We ran DFT (r2SCAN) on MgGeN$_2$ [P3m1] and found that its polycrystalline shear modulus in the Voigt-Reuss-Hill approximation is 78.69 GPa, its Young's modulus (Voigt–Reuss–Hill average) is 199.7 GPa, its elastic constant C$_{11}$ is 269.7 GPa, its elastic constant C$_{12}$ is 98.98 GPa and its elastic constant C$_{13}$ is 66.91 GPa.
We ran DFT (LDA) on CuAu-ordered GaP$_{0.5}$As$_{0.5}$ (keeping the Al$_2$PAs lattice) and found that its polycrystalline shear modulus in the Voigt-Reuss-Hill approximation is 50.44 GPa, its Young's modulus (Voigt–Reuss–Hill average) is 124.4 GPa, its elastic constant C$_{11}$ is 154.0 GPa, its elastic constant C$_{12}$ is 25.58 GPa and its elastic constant C$_{13}$ is 53.93 GPa.
When Ge$_3$C [P$\bar{4}$m2] is calculated with GFN1-xTB (tight binding), the polycrystalline shear modulus in the Voigt-Reuss-Hill approximation is 46.58 GPa, the Young's modulus (Voigt–Reuss–Hill average) is 120.2 GPa, the elastic constant C$_{11}$ is 163.5 GPa, the elastic constant C$_{12}$ is 57.05 GPa, the elastic constant C$_{13}$ is 66.83 GPa and the elastic constant C$_{33}$ is 152.1 GPa.
When MnCo [Pm$\bar{3}$m] is calculated with MEAM (force field), the polycrystalline shear modulus in the Voigt-Reuss-Hill approximation is 32.47 GPa, the Young's modulus (Voigt–Reuss–Hill average) is 91.78 GPa, the elastic constant C$_{11}$ is 181.3 GPa, the elastic constant C$_{12}$ is 174.6 GPa, the elastic constant C$_{44}$ is 92.63 GPa and the isotropic Poisson ratio (VRH) is 0.413.